Within r2SCAN meta-GGA, trigonal Cd6InSr2 in P-3m1 is found to have an E_f of -0.31 eV atom⁻¹.